Simulation summary

C12H12BN8Tl [P-1], (001) surface, ending in H (out of NH) over half a plane of C2H2, C, H, N (out of NH) and Tl; r2SCAN+rVV10; theoretical surface band gap 4.44 eV